{"compound": "Y2GaAl4Si", "space_group": "No. 38", "system": "+0.75% isotropic strain within the (001) plane", "method": "LDA", "calculated band gap [eV]": 0.00}
{"compound": "Al7PAs2Sb4", "space_group": "No. 160", "system": "pressurized to 6 GPa", "method": "r2SCAN0", "calculated band gap [eV]": 1.86}
{"compound": "C18Br2F10N2S2", "space_group": "No. 14", "system": "pressurized to 8 GPa", "method": "rVV10", "calculated band gap [eV]": 1.48}
{"compound": "Pb4STe3", "space_group": "R-3m", "system": "-1.5% biaxial strain in the (0001) plane", "method": "PBEsol", "calculated band gap [eV]": 0.17}
{"compound": "CsAgO", "space_group": "No. 139", "system": "constrained to the CsAuO lattice", "method": "HSE06", "calculated band gap [eV]": 2.75}
{"compound": "CuScOTe", "space_group": "No. 129", "method": "MN12-SX", "calculated band gap [eV]": 1.38}
{"compound": "Sr6Al2O", "space_group": "No. 225", "system": "constrained to the Sr6In2O lattice", "method": "WC", "calculated band gap [eV]": 0.00}
{"compound": "Sr2YBiO2Te3", "space_group": "No. 8", "method": "HSE06", "calculated band gap [eV]": 2.44}
{"compound": "V2GaC", "space_group": "R-3m", "method": "HSE06", "calculated band gap [eV]": 0.00}
{"compound": "Ti2SnSe6", "space_group": "No. 162", "system": "pressurized to 2 GPa", "method": "HSE06+D3(BJ)", "calculated band gap [eV]": 0.00}
{"compound": "SrLaAsSe", "space_group": "C2", "method": "TPSSh", "calculated band gap [eV]": 0.73}
{"compound": "A15 Nb3Si", "space_group": "Pm-3n", "system": "-2.25% biaxial strain in the (001) plane, other dimensions held", "method": "PBEsol", "calculated band gap [eV]": 0.00, "experiment": "unstrained Nb3Si (A15, Pm-3n): band gap 0 eV (a metal, no gap)"}
{"compound": "Hf3Ta2SbN6", "space_group": "No. 156", "method": "HSE06", "calculated band gap [eV]": 0.00}
{"compound": "Zr3S2Se2Te2", "space_group": "No. 156", "system": "constrained to the Mo3S2Se2Te2 lattice", "method": "HSE06+D3(BJ)", "calculated band gap [eV]": 0.00}
{"compound": "Hg6ZnCd5Se4Te8", "space_group": "No. 42", "method": "PBEsol", "calculated band gap [eV]": 0.00}
{"compound": "Zr6AuBi2", "space_group": "P-62m", "method": "vdW-DF-cx", "calculated band gap [eV]": 0.00}